Relaxed structures from a DFT study of a neutral B atom on Al's site in clean AlN(000-1)-2×2 with Al adatoms

They can include metastable forms and reference structures, such as a clean host or a free molecule. Learned potentials proposed many of the starting structures, and made any amorphous part.

A slab (Al62BH18N63), relaxed in r2SCAN+rVV10 with the first 45 atoms held:
144
Lattice="10.7519 0 0 -5.3759 9.3114 0 0 0 27.5" pbc="T T F"
H 3.158 0.852 6
H 8.435 2.309 6
H -0.841 3.047 6
H -2.218 3.955 6
H 3.059 5.413 6
H 4.535 6.151 6
H 3.158 7.059 6
H -2.317 8.517 6
H -0.841 9.255 6
N 3.584 0 6.337
N -1.792 3.104 6.337
N 3.584 6.208 6.337
H 8.96 0 6.707
H 0.896 1.552 6.707
H 6.272 1.552 6.707
H 3.584 3.104 6.707
H 0.896 4.656 6.707
H 6.272 4.656 6.707
H -1.792 6.208 6.707
H -4.48 7.76 6.707
H 0.896 7.76 6.707
Al 3.584 0 8.287
Al 8.96 0 8.287
Al 0.896 1.552 8.287
Al 6.272 1.552 8.287
Al -1.792 3.104 8.287
Al 3.584 3.104 8.287
Al 0.896 4.656 8.287
Al 6.272 4.656 8.287
Al -1.792 6.208 8.287
Al 3.584 6.208 8.287
Al -4.48 7.76 8.287
Al 0.896 7.76 8.287
N 1.792 0 8.875
N 7.168 0 8.875
N -0.896 1.552 8.875
N 4.48 1.552 8.875
N 1.792 3.104 8.875
N 7.168 3.104 8.875
N -0.896 4.656 8.875
N 4.48 4.656 8.875
N -3.584 6.208 8.875
N 1.792 6.208 8.875
N -0.896 7.76 8.875
N 4.48 7.76 8.875
Al 7.169 0.001 10.751
Al 4.479 1.55 10.767
Al 9.853 1.554 10.76
Al 1.793 3.106 10.751
Al 7.17 3.102 10.76
Al -0.897 4.654 10.767
Al 4.477 4.657 10.76
Al -3.584 6.209 10.751
Al 1.795 6.206 10.76
Al -0.899 7.761 10.76
Al 4.479 7.758 10.767
Al -3.581 9.31 10.76
N 8.96 0.003 11.378
N 0.895 1.551 11.366
N 6.275 1.552 11.378
N 3.584 3.106 11.379
N 8.957 3.101 11.382
N 0.898 4.657 11.379
N 6.271 4.655 11.366
N -1.793 6.21 11.379
N 3.583 6.205 11.383
N -4.477 7.761 11.378
N 0.895 7.758 11.366
N -1.793 9.308 11.382
Al 0.897 1.554 13.24
Al 6.269 4.656 13.24
Al 0.897 7.757 13.24
Al 8.96 0.004 13.262
Al 6.275 1.55 13.262
Al 3.584 3.104 13.264
Al 8.956 3.102 13.265
Al 0.897 4.656 13.264
Al -1.795 6.209 13.261
Al 3.584 6.207 13.267
Al -4.477 7.762 13.262
Al -1.792 9.308 13.265
N 4.482 1.548 13.848
N -0.901 4.656 13.848
N 4.482 7.764 13.848
N 1.786 0.015 13.882
N -0.88 1.554 13.882
N 1.786 3.093 13.879
N 7.158 3.116 13.882
N 4.493 4.655 13.88
N 1.785 6.219 13.88
N 7.158 6.195 13.881
N -0.88 7.757 13.882
N 1.787 9.297 13.881
Al 4.484 1.546 15.716
Al -0.903 4.656 15.716
Al 4.484 7.766 15.716
Al 1.789 0.02 15.767
Al -0.877 1.559 15.767
Al 1.788 3.097 15.767
Al 7.151 3.116 15.767
Al 4.488 4.656 15.768
Al 1.788 6.214 15.768
Al 7.152 6.195 15.767
Al -0.877 7.751 15.767
Al 1.789 9.291 15.767
N 8.963 0.011 16.312
N 6.28 1.543 16.312
N 3.589 3.094 16.303
N 8.949 3.101 16.312
N 0.885 4.656 16.303
N -1.803 6.21 16.312
N 3.589 6.217 16.303
N -4.472 7.768 16.312
N -1.789 9.3 16.312
N 0.903 1.564 16.535
N 6.258 4.656 16.536
N 0.903 7.748 16.536
Al 3.655 0.08 18.166
Al 6.167 1.53 18.167
Al 3.657 2.978 18.164
Al -1.758 3.205 18.166
Al 0.75 4.655 18.164
Al -1.758 6.106 18.167
Al 3.657 6.334 18.164
Al 6.167 7.781 18.167
Al 3.655 9.231 18.167
Al 0.92 1.593 18.509
Al 6.225 4.656 18.51
Al 0.919 7.719 18.51
N 4.491 1.531 18.744
N -0.919 4.655 18.744
N 4.492 7.78 18.744
N 7.245 0.09 18.93
N 9.74 1.573 18.93
N 7.208 2.992 18.929
N 1.935 3.351 18.88
N 4.194 4.655 18.879
N 1.935 5.96 18.879
N -3.544 6.319 18.93
N -1.012 7.738 18.929
N -3.507 9.221 18.93
B 2.688 4.656 19.163
Al 8.064 1.552 19.752
Al -2.688 7.759 19.752

A slab (Al62BH18N63), relaxed in r2SCAN+rVV10 with the first 45 atoms held:
144
Lattice="10.7519 0 0 -5.3759 9.3114 0 0 0 27.5" pbc="T T F"
H 3.158 0.852 6
H 8.435 2.309 6
H -0.841 3.047 6
H -2.218 3.955 6
H 3.059 5.413 6
H 4.535 6.151 6
H 3.158 7.059 6
H -2.317 8.517 6
H -0.841 9.255 6
N 3.584 0 6.337
N -1.792 3.104 6.337
N 3.584 6.208 6.337
H 8.96 0 6.707
H 0.896 1.552 6.707
H 6.272 1.552 6.707
H 3.584 3.104 6.707
H 0.896 4.656 6.707
H 6.272 4.656 6.707
H -1.792 6.208 6.707
H -4.48 7.76 6.707
H 0.896 7.76 6.707
Al 3.584 0 8.287
Al 8.96 0 8.287
Al 0.896 1.552 8.287
Al 6.272 1.552 8.287
Al -1.792 3.104 8.287
Al 3.584 3.104 8.287
Al 0.896 4.656 8.287
Al 6.272 4.656 8.287
Al -1.792 6.208 8.287
Al 3.584 6.208 8.287
Al -4.48 7.76 8.287
Al 0.896 7.76 8.287
N 1.792 0 8.875
N 7.168 0 8.875
N -0.896 1.552 8.875
N 4.48 1.552 8.875
N 1.792 3.104 8.875
N 7.168 3.104 8.875
N -0.896 4.656 8.875
N 4.48 4.656 8.875
N -3.584 6.208 8.875
N 1.792 6.208 8.875
N -0.896 7.76 8.875
N 4.48 7.76 8.875
Al 7.17 0.001 10.75
Al 4.478 1.55 10.768
Al 9.853 1.553 10.76
Al 1.793 3.105 10.751
Al 7.172 3.102 10.759
Al -0.896 4.653 10.768
Al 4.477 4.656 10.759
Al -3.584 6.21 10.75
Al 1.794 6.205 10.759
Al -0.899 7.762 10.759
Al 4.48 7.759 10.768
Al -3.581 9.31 10.76
N 8.961 0.004 11.382
N 0.895 1.551 11.367
N 6.275 1.553 11.373
N 3.581 3.106 11.382
N 8.96 3.099 11.385
N 0.9 4.655 11.382
N 6.271 4.654 11.363
N -1.793 6.211 11.373
N 3.582 6.204 11.376
N -4.476 7.763 11.382
N 0.895 7.758 11.363
N -1.796 9.309 11.386
Al 0.896 1.552 13.239
Al 6.272 4.656 13.235
Al 0.896 7.76 13.235
Al 3.581 0 13.271
Al 8.962 0.002 13.268
Al 6.278 1.552 13.253
Al -1.79 3.102 13.271
Al 3.582 3.103 13.267
Al 0.897 4.654 13.267
Al -1.795 6.213 13.253
Al 3.581 6.202 13.257
Al -4.479 7.762 13.268
N 4.489 1.552 13.84
N -0.9 4.663 13.839
N 4.476 7.752 13.841
N 1.779 0.022 13.899
N -0.871 1.552 13.897
N 1.78 3.082 13.895
N 7.16 3.116 13.875
N 4.494 4.656 13.875
N 1.785 6.22 13.875
N 7.161 6.195 13.875
N -0.882 7.759 13.875
N 1.785 9.299 13.875
Al 4.504 1.551 15.705
Al -0.908 4.677 15.703
Al 4.469 7.738 15.706
Al 1.786 0.011 15.791
Al -0.884 1.552 15.789
Al 1.786 3.093 15.786
Al 7.16 3.12 15.761
Al 4.498 4.653 15.761
Al 1.782 6.222 15.761
Al 7.157 6.193 15.761
Al -0.878 7.761 15.762
Al 1.786 9.295 15.761
N 3.591 0.007 16.282
N 6.294 1.551 16.317
N -1.79 3.114 16.28
N 3.591 3.095 16.28
N 0.886 4.658 16.279
N -1.803 6.226 16.317
N 3.573 6.188 16.317
N 6.262 7.757 16.283
N 3.588 9.301 16.282
N 6.271 4.655 16.527
N 0.897 7.759 16.527
N 0.896 1.555 16.655
Al 3.629 0.144 18.126
Al 3.63 2.952 18.121
Al -1.689 3.218 18.123
Al 0.743 4.622 18.12
Al 6.124 7.794 18.127
Al 3.691 9.198 18.125
Al 6.214 1.55 18.188
Al -1.762 6.155 18.187
Al 3.613 6.256 18.189
B 0.895 1.57 18.273
Al 6.272 4.654 18.513
Al 0.896 7.758 18.513
N 4.523 1.55 18.727
N -0.917 4.691 18.727
N 4.459 7.721 18.727
N 1.775 0.033 18.77
N -0.849 1.554 18.765
N 1.763 3.057 18.76
N 7.306 0.114 18.918
N 7.303 2.988 18.918
N 4.309 4.591 18.917
N 1.823 6.028 18.917
N -3.551 6.379 18.919
N -1.06 7.816 18.918
Al 8.219 1.552 19.696
Al 2.608 4.517 19.693
Al -2.762 7.888 19.698

A slab (Al62BH18N63), relaxed in r2SCAN+rVV10 with the first 45 atoms held:
144
Lattice="10.7519 0 0 -5.3759 9.3114 0 0 0 27.5" pbc="T T F"
H 3.158 0.852 6
H 8.435 2.309 6
H -0.841 3.047 6
H -2.218 3.955 6
H 3.059 5.413 6
H 4.535 6.151 6
H 3.158 7.059 6
H -2.317 8.517 6
H -0.841 9.255 6
N 3.584 0 6.337
N -1.792 3.104 6.337
N 3.584 6.208 6.337
H 8.96 0 6.707
H 0.896 1.552 6.707
H 6.272 1.552 6.707
H 3.584 3.104 6.707
H 0.896 4.656 6.707
H 6.272 4.656 6.707
H -1.792 6.208 6.707
H -4.48 7.76 6.707
H 0.896 7.76 6.707
Al 3.584 0 8.287
Al 8.96 0 8.287
Al 0.896 1.552 8.287
Al 6.272 1.552 8.287
Al -1.792 3.104 8.287
Al 3.584 3.104 8.287
Al 0.896 4.656 8.287
Al 6.272 4.656 8.287
Al -1.792 6.208 8.287
Al 3.584 6.208 8.287
Al -4.48 7.76 8.287
Al 0.896 7.76 8.287
N 1.792 0 8.875
N 7.168 0 8.875
N -0.896 1.552 8.875
N 4.48 1.552 8.875
N 1.792 3.104 8.875
N 7.168 3.104 8.875
N -0.896 4.656 8.875
N 4.48 4.656 8.875
N -3.584 6.208 8.875
N 1.792 6.208 8.875
N -0.896 7.76 8.875
N 4.48 7.76 8.875
Al 1.793 3.105 10.75
Al 1.796 0 10.761
Al 7.167 0.002 10.75
Al -0.898 1.553 10.76
Al 4.479 1.55 10.764
Al 7.168 3.102 10.761
Al -0.895 4.654 10.766
Al 4.477 4.657 10.759
Al -3.583 6.208 10.751
Al 1.796 6.204 10.763
Al -0.898 7.763 10.759
Al 4.478 7.756 10.766
N 3.585 0.001 11.386
N 8.958 0.002 11.374
N 0.897 1.554 11.37
N 6.27 1.552 11.383
N 3.584 3.106 11.379
N 8.958 3.101 11.375
N 0.9 4.653 11.383
N 6.268 4.654 11.369
N -1.791 6.211 11.374
N 3.585 6.202 11.386
N -4.478 7.761 11.372
N 0.895 7.758 11.363
Al 0.9 1.555 13.246
Al 6.267 4.653 13.246
Al 0.895 7.761 13.236
Al 3.585 0.004 13.271
Al 8.956 0.002 13.255
Al 6.268 1.553 13.267
Al 3.583 3.105 13.259
Al 8.96 3.102 13.255
Al 0.903 4.651 13.269
Al -1.791 6.212 13.255
Al 3.584 6.2 13.272
Al -4.478 7.759 13.252
N -0.897 4.656 13.842
N 4.481 7.761 13.842
N 1.785 0.007 13.869
N -0.884 1.551 13.868
N 4.473 1.564 13.879
N 1.8 3.089 13.904
N 7.164 3.113 13.869
N 4.489 4.641 13.905
N 1.783 6.222 13.868
N 7.162 6.197 13.867
N -0.882 7.763 13.879
N 1.782 9.301 13.878
Al 1.779 0.007 15.747
Al 7.168 3.118 15.747
Al -0.896 4.659 15.709
Al 1.781 6.225 15.749
Al 7.165 6.196 15.749
Al 4.478 7.761 15.709
Al -0.884 1.548 15.75
Al 4.472 1.567 15.757
Al 1.789 3.086 15.801
Al 4.497 4.65 15.801
Al -0.879 7.767 15.766
Al 1.777 9.3 15.765
N 3.574 0.001 16.308
N 8.951 0.003 16.306
N 6.276 1.56 16.309
N -1.79 3.101 16.301
N 0.896 4.661 16.283
N -1.79 6.216 16.305
N 3.579 6.21 16.282
N -4.478 7.756 16.301
N 0.885 1.533 16.488
N 3.577 3.117 16.458
N 6.293 4.656 16.487
N 0.898 7.757 16.519
B 3.659 2.982 18.006
Al 0.814 4.641 18.132
Al 3.636 6.27 18.131
Al 3.601 0.181 18.155
Al 6.107 1.627 18.155
Al -1.725 3.205 18.154
Al -1.721 6.119 18.158
Al 6.15 7.751 18.154
Al 3.624 9.204 18.158
Al 0.911 1.541 18.45
Al 6.274 4.636 18.449
N 4.343 1.791 18.548
Al 0.906 7.741 18.5
N 1.952 3.138 18.735
N 4.368 4.53 18.732
N -0.868 4.659 18.723
N 4.463 7.735 18.722
N 7.174 0.135 18.911
N 9.728 1.546 18.905
N 7.233 3.008 18.91
N 1.889 6.039 18.908
N -3.516 6.315 18.905
N -1.016 7.821 18.911
N -3.534 9.207 18.91
Al 2.779 4.495 19.6
Al 8.054 1.558 19.709
Al -2.688 7.771 19.71

A slab (Al62BH18N63), relaxed in r2SCAN+rVV10 with the first 45 atoms held:
144
Lattice="10.7519 0 0 -5.3759 9.3114 0 0 0 27.5" pbc="T T F"
H 3.158 0.852 6
H 8.435 2.309 6
H -0.841 3.047 6
H -2.218 3.955 6
H 3.059 5.413 6
H 4.535 6.151 6
H 3.158 7.059 6
H -2.317 8.517 6
H -0.841 9.255 6
N 3.584 0 6.337
N -1.792 3.104 6.337
N 3.584 6.208 6.337
H 8.96 0 6.707
H 0.896 1.552 6.707
H 6.272 1.552 6.707
H 3.584 3.104 6.707
H 0.896 4.656 6.707
H 6.272 4.656 6.707
H -1.792 6.208 6.707
H -4.48 7.76 6.707
H 0.896 7.76 6.707
Al 3.584 0 8.287
Al 8.96 0 8.287
Al 0.896 1.552 8.287
Al 6.272 1.552 8.287
Al -1.792 3.104 8.287
Al 3.584 3.104 8.287
Al 0.896 4.656 8.287
Al 6.272 4.656 8.287
Al -1.792 6.208 8.287
Al 3.584 6.208 8.287
Al -4.48 7.76 8.287
Al 0.896 7.76 8.287
N 1.792 0 8.875
N 7.168 0 8.875
N -0.896 1.552 8.875
N 4.48 1.552 8.875
N 1.792 3.104 8.875
N 7.168 3.104 8.875
N -0.896 4.656 8.875
N 4.48 4.656 8.875
N -3.584 6.208 8.875
N 1.792 6.208 8.875
N -0.896 7.76 8.875
N 4.48 7.76 8.875
Al 7.169 0.002 10.747
Al 1.793 3.105 10.748
Al -3.583 6.209 10.747
Al 1.794 0.005 10.765
Al -0.893 1.557 10.765
Al 4.474 1.553 10.77
Al 7.169 3.102 10.756
Al -0.892 4.651 10.77
Al 4.472 4.654 10.763
Al 1.795 6.2 10.763
Al -0.898 7.759 10.756
Al 4.48 7.76 10.762
N 8.961 0.005 11.37
N 0.904 1.566 11.394
N 6.27 1.552 11.372
N 3.568 3.106 11.403
N 8.956 3.102 11.373
N 0.906 4.643 11.403
N 6.268 4.655 11.357
N -1.791 6.206 11.372
N 3.584 6.207 11.373
N -4.477 7.763 11.37
N 0.897 7.755 11.357
N -1.792 9.307 11.373
Al 6.267 4.656 13.227
Al 3.585 6.21 13.249
Al 0.898 7.756 13.227
Al 8.961 0.006 13.25
Al 0.906 1.569 13.282
Al 6.267 1.55 13.253
Al 3.565 3.104 13.298
Al 8.955 3.101 13.251
Al 0.906 4.64 13.298
Al -1.791 6.203 13.253
Al -4.475 7.764 13.25
Al -1.792 9.306 13.251
N 4.474 1.55 13.839
N -0.895 4.649 13.84
N 4.482 7.763 13.832
N 1.79 0.012 13.859
N -0.884 1.556 13.86
N 7.156 3.116 13.856
N 4.489 4.658 13.862
N 1.789 6.216 13.862
N 7.16 6.195 13.862
N -0.88 7.755 13.856
N 1.785 9.298 13.862
N 1.786 3.094 14.063
Al 1.792 0.066 15.736
Al -0.84 1.585 15.736
Al 4.421 1.562 15.702
Al 7.147 3.115 15.734
B 1.819 3.151 15.682
Al -0.858 4.61 15.703
Al 4.444 4.648 15.735
Al 1.803 6.173 15.734
Al 7.159 6.193 15.742
Al -0.875 7.747 15.734
Al 4.486 7.771 15.697
Al 1.783 9.296 15.742
N 3.369 3.119 16.213
N 1.016 4.478 16.213
N 8.975 0.026 16.282
N 6.244 1.557 16.274
N 8.942 3.093 16.279
N -1.774 6.186 16.274
N 3.588 6.215 16.284
N -4.465 7.785 16.282
N -1.792 9.291 16.279
N 0.98 1.697 16.42
N 6.236 4.643 16.488
N 0.903 7.722 16.488
Al 3.637 0.096 18.124
Al 6.151 1.563 18.128
Al 3.567 3.015 18.083
Al -1.736 3.198 18.124
Al 0.827 4.597 18.083
Al -1.722 6.109 18.128
Al 3.639 6.303 18.135
Al 6.158 7.763 18.132
Al 3.643 9.215 18.132
Al 0.912 1.58 18.439
Al 6.257 4.649 18.468
Al 0.898 7.743 18.468
N 4.456 1.582 18.645
N -0.858 4.65 18.645
N 4.479 7.758 18.713
N 7.223 0.109 18.881
N 9.738 1.553 18.874
N 7.232 2.999 18.892
N 1.85 3.204 18.929
N 4.342 4.646 18.867
N 1.853 6.084 18.867
N -3.517 6.31 18.881
N -1.019 7.763 18.891
N -3.525 9.21 18.874
Al 8.068 1.55 19.695
Al 2.686 4.653 19.711
Al -2.692 7.762 19.694

A slab (Al62BH18N63), relaxed in r2SCAN+rVV10 with the first 45 atoms held:
144
Lattice="10.7519 0 0 -5.3759 9.3114 0 0 0 27.5" pbc="T T F"
H 3.158 0.852 6
H 8.435 2.309 6
H -0.841 3.047 6
H -2.218 3.955 6
H 3.059 5.413 6
H 4.535 6.151 6
H 3.158 7.059 6
H -2.317 8.517 6
H -0.841 9.255 6
N 3.584 0 6.337
N -1.792 3.104 6.337
N 3.584 6.208 6.337
H 8.96 0 6.707
H 0.896 1.552 6.707
H 6.272 1.552 6.707
H 3.584 3.104 6.707
H 0.896 4.656 6.707
H 6.272 4.656 6.707
H -1.792 6.208 6.707
H -4.48 7.76 6.707
H 0.896 7.76 6.707
Al 3.584 0 8.287
Al 8.96 0 8.287
Al 0.896 1.552 8.287
Al 6.272 1.552 8.287
Al -1.792 3.104 8.287
Al 3.584 3.104 8.287
Al 0.896 4.656 8.287
Al 6.272 4.656 8.287
Al -1.792 6.208 8.287
Al 3.584 6.208 8.287
Al -4.48 7.76 8.287
Al 0.896 7.76 8.287
N 1.792 0 8.875
N 7.168 0 8.875
N -0.896 1.552 8.875
N 4.48 1.552 8.875
N 1.792 3.104 8.875
N 7.168 3.104 8.875
N -0.896 4.656 8.875
N 4.48 4.656 8.875
N -3.584 6.208 8.875
N 1.792 6.208 8.875
N -0.896 7.76 8.875
N 4.48 7.76 8.875
Al -3.582 6.211 10.748
Al 1.8 0.001 10.764
Al 7.163 0.005 10.755
Al 4.479 1.55 10.762
Al 9.851 1.553 10.756
Al 1.798 3.102 10.755
Al 7.165 3.099 10.764
Al -0.897 4.654 10.763
Al 4.477 4.651 10.764
Al 1.796 6.204 10.756
Al -0.899 7.767 10.764
Al 4.479 7.758 10.763
N 3.591 0.012 11.408
N 8.956 0.002 11.371
N 0.893 1.551 11.356
N 6.257 1.553 11.404
N 3.592 3.091 11.404
N 8.955 3.101 11.374
N 0.9 4.653 11.371
N 6.272 4.656 11.356
N -1.79 6.213 11.371
N 3.585 6.202 11.374
N -4.476 7.764 11.371
N 0.896 7.757 11.356
Al 0.893 1.552 13.224
Al 6.273 4.658 13.224
Al 0.897 7.757 13.224
Al 3.593 0.015 13.304
Al 8.953 0.001 13.252
Al 6.254 1.552 13.3
Al 3.593 3.088 13.3
Al 8.953 3.103 13.255
Al 0.9 4.65 13.252
Al -1.789 6.214 13.252
Al 3.586 6.201 13.255
Al -4.476 7.765 13.252
N -0.896 4.656 13.837
N 4.48 7.76 13.837
N 1.786 0.018 13.862
N -0.885 1.552 13.856
N 1.786 3.086 13.861
N 7.155 3.118 13.862
N 4.499 4.651 13.862
N 1.787 6.217 13.856
N 7.163 6.198 13.855
N -0.877 7.763 13.862
N 1.779 9.297 13.861
N 4.48 1.552 14.037
B 4.48 1.552 15.64
Al 1.823 0.057 15.737
Al -0.891 1.551 15.733
Al 1.823 3.046 15.736
Al 7.103 3.105 15.737
Al 4.514 4.599 15.737
Al -0.896 4.656 15.703
Al 1.789 6.211 15.733
Al 7.166 6.203 15.733
Al -0.862 7.815 15.737
Al 4.48 7.759 15.703
Al 1.727 9.31 15.736
N 3.687 0.178 16.216
N 6.066 1.552 16.216
N 3.687 2.925 16.216
N 8.92 0.013 16.273
N 8.92 3.091 16.273
N 0.927 4.627 16.273
N -1.784 6.248 16.273
N 3.592 6.166 16.272
N -4.449 7.787 16.273
N 0.883 1.552 16.488
N 6.278 4.667 16.488
N 0.903 7.748 16.488
Al 3.666 0.142 18.104
Al 6.108 1.552 18.104
Al 3.666 2.961 18.104
Al -1.747 3.199 18.122
Al 0.791 4.647 18.122
Al -1.732 6.121 18.122
Al 3.644 6.294 18.122
Al 6.167 7.768 18.122
Al 3.629 9.216 18.122
Al 0.89 1.552 18.461
Al 6.275 4.661 18.46
Al 0.899 7.754 18.46
N -0.896 4.656 18.677
N 4.48 7.759 18.677
N 4.48 1.552 18.811
N 7.215 0.11 18.852
N 9.719 1.552 18.886
N 7.214 2.993 18.852
N 1.864 3.199 18.852
N 4.361 4.641 18.852
N 1.86 6.089 18.886
N -3.515 6.326 18.886
N -1.015 7.774 18.852
N -3.512 9.215 18.852
Al 8.034 1.552 19.676
Al 2.703 4.629 19.676
Al -2.673 7.786 19.676

A slab (Al62BH18N63), relaxed in r2SCAN+rVV10 with the first 45 atoms held:
144
Lattice="10.7519 0 0 -5.3759 9.3114 0 0 0 27.5" pbc="T T F"
H 3.158 0.852 6
H 8.435 2.309 6
H -0.841 3.047 6
H -2.218 3.955 6
H 3.059 5.413 6
H 4.535 6.151 6
H 3.158 7.059 6
H -2.317 8.517 6
H -0.841 9.255 6
N 3.584 0 6.337
N -1.792 3.104 6.337
N 3.584 6.208 6.337
H 8.96 0 6.707
H 0.896 1.552 6.707
H 6.272 1.552 6.707
H 3.584 3.104 6.707
H 0.896 4.656 6.707
H 6.272 4.656 6.707
H -1.792 6.208 6.707
H -4.48 7.76 6.707
H 0.896 7.76 6.707
Al 3.584 0 8.287
Al 8.96 0 8.287
Al 0.896 1.552 8.287
Al 6.272 1.552 8.287
Al -1.792 3.104 8.287
Al 3.584 3.104 8.287
Al 0.896 4.656 8.287
Al 6.272 4.656 8.287
Al -1.792 6.208 8.287
Al 3.584 6.208 8.287
Al -4.48 7.76 8.287
Al 0.896 7.76 8.287
N 1.792 0 8.875
N 7.168 0 8.875
N -0.896 1.552 8.875
N 4.48 1.552 8.875
N 1.792 3.104 8.875
N 7.168 3.104 8.875
N -0.896 4.656 8.875
N 4.48 4.656 8.875
N -3.584 6.208 8.875
N 1.792 6.208 8.875
N -0.896 7.76 8.875
N 4.48 7.76 8.875
Al 7.173 0.002 10.745
Al -3.585 6.213 10.745
Al 1.785 0.016 10.787
Al -0.878 1.554 10.787
Al 4.483 1.551 10.755
Al 1.784 3.089 10.778
Al 7.175 3.103 10.753
Al -0.898 4.658 10.755
Al 4.476 4.654 10.753
Al 1.792 6.203 10.753
Al -0.9 7.765 10.753
Al 4.478 7.755 10.755
N 3.581 0.003 11.363
N 8.966 0.002 11.359
N 6.277 1.553 11.361
N -1.788 3.103 11.363
N 3.582 3.101 11.359
N 0.895 4.653 11.359
N 6.272 4.655 11.352
N -1.794 6.213 11.361
N 3.581 6.203 11.364
N -4.481 7.766 11.359
N 0.896 7.759 11.352
N 0.896 1.552 11.549
Al 3.544 0.04 13.234
Al 9.015 0.015 13.23
B 0.896 1.552 13.189
Al 6.286 1.552 13.236
Al -1.737 3.09 13.234
Al 3.544 3.064 13.23
Al 0.881 4.601 13.23
Al 6.272 4.656 13.218
Al -1.799 6.22 13.236
Al 3.577 6.196 13.239
Al -4.495 7.815 13.23
Al 0.896 7.76 13.218
N 1.684 0.187 13.781
N -0.681 1.552 13.781
N 4.491 1.552 13.822
N 1.685 2.918 13.78
N 7.196 3.11 13.842
N 4.471 4.629 13.842
N -0.901 4.666 13.822
N 1.773 6.187 13.842
N 7.149 6.229 13.841
N -0.904 7.786 13.842
N 4.475 7.75 13.822
N 1.82 9.306 13.841
Al 1.759 0.058 15.689
Al -0.83 1.552 15.689
Al 4.48 1.552 15.685
Al 1.759 3.047 15.688
Al 7.169 3.115 15.723
Al 4.489 4.649 15.723
Al -0.895 4.656 15.685
Al 1.782 6.212 15.723
Al 7.158 6.204 15.722
Al -0.887 7.766 15.723
Al 4.48 7.76 15.685
Al 1.794 9.301 15.722
N 3.56 0 16.252
N 8.971 0.022 16.252
N 6.278 1.552 16.267
N -1.78 3.083 16.252
N 3.56 3.105 16.252
N 0.909 4.635 16.252
N -1.795 6.213 16.267
N 3.581 6.203 16.267
N -4.467 7.78 16.252
N 0.896 1.552 16.51
N 6.272 4.656 16.471
N 0.896 7.76 16.471
Al 3.627 0.096 18.11
Al 6.159 1.552 18.12
Al 3.627 3.008 18.111
Al -1.73 3.189 18.11
Al 0.792 4.645 18.111
Al -1.735 6.11 18.12
Al 3.641 6.306 18.12
Al 6.168 7.77 18.111
Al 3.645 9.227 18.111
Al 0.896 1.552 18.477
Al 6.272 4.656 18.457
Al 0.896 7.76 18.457
N 4.473 1.552 18.675
N -0.892 4.65 18.675
N 4.483 7.766 18.675
N 7.231 0.108 18.872
N 9.732 1.552 18.89
N 7.231 2.996 18.872
N 1.854 3.211 18.89
N 4.355 4.655 18.872
N 1.854 6.099 18.872
N -3.522 6.316 18.872
N -1.021 7.761 18.872
N -3.522 9.205 18.89
Al 8.062 1.552 19.692
Al 2.689 4.657 19.692
Al -2.687 7.758 19.692
